Simulation summary

AlN [#186], ordered alloy formed by replacing 1 out of every 8 Al atoms with B, WZ structure, P3m1 Al₇BN₈ cell, charge state q = 0 | PBEsol | mean lattice constant a (of the host's cell) 3.055 Å | mean lattice constant c (of the host's cell) 4.870 Å
Si [Fd-3m], ordered alloy with Te on 1 of 16 Si sites, neutral Si15Te cell of symmetry F-43m | PBEsol | mean lattice constant a (of the host's cell) 5.493 Å